At the PBEsol ΔSCF on r²SCAN+rVV10 geometries level, a Br atom (in Br2Si; bonded to Si; one of 2 alike) of reacted SiBr4 (split into Br2Si (on Co and Si) and 2 × Br (on Co and Si)) on Si-terminated bare CoSi₂(111) surface (outermost trilayer Si-Co-Si) (0.91 nm⁻² coverage) (remark: not checked against measurements; other products may be lower) shows a BE(Br 3d5/2) + Φ(adsorbate-free surface) − BE(Br 3d5/2, Br bonded to Si in SiBr₄ gas) of -2.37 eV.

At the RPBE ΔSCF on r²SCAN+rVV10 geometries level, a Br atom (in BrSi; bonded to Si) of reacted SiBr4 (split into BrSi (on Co) and 3 × Br (on Co)) on clean (0001) surface of cobalt (1.19 nm⁻² coverage) (remark: not checked against measurements; other products may be lower) shows a BE(Br 3d5/2) + Φ(adsorbate-free surface) − BE(Br 3d5/2, Br bonded to Si in SiBr₄ gas) of -2.26 eV.

According to PBEsol ΔSCF on r²SCAN+rVV10 geometries, a Br atom (in a molecule with no bond to the surface; bonded to 3 F) of intact adsorbed BrF3 on α-cristobalite SiO₂(101) with 4.9 Q³ silanols/nm² (0.61 nm⁻² coverage) (remark: not checked against measurements; less sure, as electrons probably drifted into a level that the hole pulls down) has a Br 3d5/2 CLS relative to Br coordinated to 3 F in an isolated BrF₃ molecule of -1.56 eV.

At the PBEsol ΔSCF on r²SCAN+rVV10 geometries level, a Br atom (bonded to Ge of the surface; one of 2 alike) of reacted Br2 (split into 2 × Br (on Ge)) on bare Ge(100), with buckled dimers (p(2×2)) (coverage 0.78 per nm²) (remark: not checked against measurements; other products may be lower) shows a Br 3d5/2 BE shift (reference: Br attached to Br in Br₂ vapor) of -4.10 eV.

According to HSE06 ΔSCF on r²SCAN+rVV10 geometries, a Br atom (bonded to Hf of the surface; accepting an H bond from O) of reacted SiBr4 (split into Br3Si (on O) and Br (on Hf)) on amorphous HfO₂ surface at a coverage of 6.7 OH per nm² (0.84 nm⁻² coverage) (remark: not checked against measurements; one small patch, and a learned potential made the glass; other products may be lower) has a Br 3d5/2 XPS chemical shift referenced to the Br atom bonded to Si in the free SiBr₄ molecule of -3.76 eV.